First-principles data

compound & case & method & remark & result \\
\hline
Pt(111) with adsorbed Pt(CH$_{2}$CHCH$_{2}$)$_{2}$ & - & rev-vdW-DF2 & this method missed its lab check & chemisorption or physisorption energy (negative if bound) -3.27 eV; formation energy referenced to solid Pt and gas-phase CH$_{4}$ and H$_{2}$ 4.33 eV \\
SiH$_{3}$Cl adsorbed on Ni/Si-terminated NiSi(111) precovered with 1.9 (EtCp) per nm² & 1.54 nm² of surface per periodic cell & RPBE//rev-vdW-DF2 & the same calculation in rev-vdW-DF2 missed its lab check on clean surfaces; an adsorbed state may be short-lived & chemisorption or physisorption energy (negative if bound) 0.30 eV \\
RhF$_{6}$ on C$_{2}$H$_{5}$-precovered Rh(111) (5.0 C$_{2}$H$_{5}$/nm²) & 1.01 nm² of surface per periodic cell & r2SCAN+rVV10//rev-vdW-DF2 & the same calculation in rev-vdW-DF2 missed its lab check on clean surfaces; the energy of spin polarization is rev-vdW-DF2's; the slab's lower magnetic state isn't used & chemisorption or physisorption energy (negative if bound) -5.60 eV; shift in adsorption energy vs. the clean surface (positive if weaker) -0.87 eV \\
N adsorbed on a freestanding MoSe$_{2}$ monolayer & θ = 0.66 nm⁻² & HSE06-D3//r2SCAN+rVV10 & not checked against measurements; at best metastable, as a reacted form is lower in r2SCAN+rVV10 & E$_{slab}$+ads − E$_{slab}$ − E$_{ads}$,free -1.81 eV; adsorption energy with respect to 1/2 N$_{2}$(g) 3.09 eV \\
Ir(100) with adsorbed CH$_{2}$CCHCCH & - & RPBE//rev-vdW-DF2 & the same calculation in rev-vdW-DF2 missed its lab check & chemisorption or physisorption energy (negative if bound) -4.24 eV; formation energy w.r.t. CH$_{4}$(g) + H$_{2}$(g) 5.41 eV \\
AlEt3 adsorbed on bare β-Si3N4(0001) & molecularly adsorbed at 0.67 per nm² & RPBE-D3//r2SCAN+rVV10 & not checked against measurements; counts from the monomer, though the vapour can be largely dimers; the surface is metastable, as it has a lower form; at best metastable, as a reacted form is lower in r2SCAN+rVV10 & E$_{slab}$+ads − E$_{slab}$ − E$_{ads}$,free -3.62 eV \\
SiBr3Cl adsorbed on Sc/Si-terminated ScSi(010) (axes c < a < b) & - & r2SCAN+rVV10//rev-vdW-DF2 & the same calculation in rev-vdW-DF2 missed its lab check & chemisorption or physisorption energy (negative if bound) -3.12 eV; formation energy (gas-phase reference states: HCl, SiH$_{4}$, HBr, H$_{2}$) -6.30 eV \\
Cl* on Si-terminated Mo$_{3}$Si(110) with N(CH$_{3}$)$_{2}$* preadsorbed at a coverage of 3.7 nm⁻² & 1.35 nm² of surface per periodic cell & rev-vdW-DF2 & this method missed its lab check on clean surfaces; the layer rearranges into a higher form than its reference, and a lower one may exist; the search may have missed a lower arrangement of the layer & chemisorption or physisorption energy (negative if bound) -3.41 eV; shift in adsorption energy vs. the clean surface (positive if weaker) -0.07 eV \\
C$_{2}$H$_{4}$ adsorbed on monolayer WS$_{2}$ (freestanding) & molecularly adsorbed at 0.72 per nm² & HSE06-D3//r2SCAN+rVV10 & not checked against measurements & E$_{slab}$+ads − E$_{slab}$ − E$_{ads}$,free -0.29 eV \\
Ti(C$_{6}$H$_{6}$)$_{2}$ adsorbed on the N(CH$_{3}$)$_{2}$-precovered, Si-terminated C54-TiSi$_{2}$(111) surface (3.9 N(CH$_{3}$)$_{2}$/nm²) & 1.82 nm² of surface per periodic cell & rev-vdW-DF2 & this method missed its lab check on clean surfaces & chemisorption or physisorption energy (negative if bound) -0.53 eV \\
CoCp(CO)2 adsorbed on Ge(100)-(2×1), with one OH and one H on each dimer, and every OH on the same side of the row & molecularly adsorbed at 0.78 per nm² & ωB97M-V//r2SCAN+rVV10 & not checked against measurements; at best metastable, as a reacted form is lower in r2SCAN+rVV10 & E$_{slab}$+ads − E$_{slab}$ − E$_{ads}$,free -0.61 eV \\
WF$_{6}$ on GaN(10$\bar{1}$0) with every top Ga capped by one NH$_{2}$ and every top N capped by one H & molecularly adsorbed at 1.01 per nm² & HSE06-D3//r2SCAN+rVV10 & not checked against measurements; a bond of the surface opens & E$_{slab}$+ads − E$_{slab}$ − E$_{ads}$,free -1.61 eV \\
SiH$_{3}$N(CH$_{3}$)$_{2}$(ads) on Si-terminated t-WSi$_{2}$(112) (W precoverage = 18.5 nm⁻²) & 1.24 nm² of surface per periodic cell & optB88-vdW//rev-vdW-DF2 & the same calculation in rev-vdW-DF2 missed its lab check on clean surfaces; a pose with a barely broken bond is lower; an adsorbed state may be short-lived; it may split as it lands; the layer is metastable & chemisorption or physisorption energy (negative if bound) -3.78 eV \\
CoCp2 adsorbed on fluorinated bixbyite Y2O3(111), with 3.1 bridging F per nm² & molecularly adsorbed at 0.52 per nm² & ωB97M-V//r2SCAN+rVV10 & not checked against measurements & E$_{slab}$+ads − E$_{slab}$ − E$_{ads}$,free -1.29 eV \\
NH$_{2}$ adsorbed at the bare (001) facet of anatase-phase TiO$_{2}$ & molecularly adsorbed at 0.78 per nm² & RPBE-D3//r2SCAN+rVV10 & not checked against measurements; the real surface's reconstruction is left out; the surface is metastable, as it has a lower form; a bond of the surface opens & E$_{slab}$+ads − E$_{slab}$ − E$_{ads}$,free -1.56 eV \\
Al(EtCp)Cl2 adsorbed on Al-terminated Ni2Al3(10-11) & - & r2SCAN+rVV10//rev-vdW-DF2 & the same calculation in rev-vdW-DF2 missed its lab check & chemisorption or physisorption energy (negative if bound) -2.48 eV; E$_{f}$ (vs. Al(s), CH$_{4}$(g), HCl(g), H$_{2}$(g)) 2.96 eV \\
PH3 adsorbed on bare Ru(10-10) & coverage 1.09 per nm², intact & r2SCAN+rVV10 & this method missed its lab check; at best metastable, as a reacted form is lower in r2SCAN+rVV10 & E$_{slab}$+ads − E$_{slab}$ − E$_{ads}$,free -1.92 eV \\
CH$_{2}$CCH$_{2}$ on Al/Cu-terminated η2-CuAl(001) (axis setting b < c < a) & - & optB88-vdW//rev-vdW-DF2 & the same calculation in rev-vdW-DF2 missed its lab check & chemisorption or physisorption energy (negative if bound) -2.48 eV; formation energy w.r.t. CH$_{4}$(g) + H$_{2}$(g) 2.16 eV \\
Al(iPr-amd)Cl$_{2}$* on NiAl(100), Al termination & iPr-amd: N,N'-diisopropylacetamidinate & optB88-vdW//rev-vdW-DF2 & the same calculation in rev-vdW-DF2 missed its lab check & chemisorption or physisorption energy (negative if bound) -2.77 eV; reaction energy of formation from solid aluminum and the gases CH$_{4}$, NH$_{3}$, HCl and H$_{2}$ -0.13 eV \\
SiMe3(NMe2) adsorbed on 4H-SiC(000-1), with one H on each top C atom & coverage 1.02 per nm², intact & rev-vdW-DF2//r2SCAN+rVV10 & not checked against measurements & E$_{slab}$+ads − E$_{slab}$ − E$_{ads}$,free -0.50 eV \\
Al(CH$_{3}$)$_{2}$Cl/RhAl(110) adsorption system (Al/Rh-terminated, 3.0 CH$_{2}$CHCH$_{2}$/nm² preadsorbed) & 1.01 nm² of surface per periodic cell & r2SCAN+rVV10//rev-vdW-DF2 & the same calculation in rev-vdW-DF2 missed its lab check on clean surfaces & chemisorption or physisorption energy (negative if bound) -1.72 eV; shift in adsorption energy vs. the clean surface (positive if weaker) 0.14 eV \\
Si2H6 adsorbed on Ni-terminated δ-Ni2Si(100) (axes b < a < c) precovered with 13.4 Si per nm² & 1.05 nm² cell & RPBE//rev-vdW-DF2 & the same calculation in rev-vdW-DF2 missed its lab check on clean surfaces & chemisorption or physisorption energy (negative if bound) 0.25 eV \\
SiH$_{2}$I$_{2}$ adsorbed on the Si-terminated TaSi$_{2}$(10$\bar{1}$2) surface precovered with 11.8 Si atoms/nm² & 1.53 nm² of surface per periodic cell & RPBE//rev-vdW-DF2 & the same calculation in rev-vdW-DF2 missed its lab check on clean surfaces & chemisorption or physisorption energy (negative if bound) 0.30 eV \\
TaCl$_{4}$ adsorbed on Al-terminated Al$_{3}$Ta(110) precovered with 4.3 I per nm² & 1.4 nm² of surface per periodic cell & r2SCAN+rVV10//rev-vdW-DF2 & the same calculation in rev-vdW-DF2 missed its lab check on clean surfaces; the layer rearranges into a higher form than its reference, and a lower one may exist; an adsorbed state may be short-lived & chemisorption or physisorption energy (negative if bound) -1.64 eV \\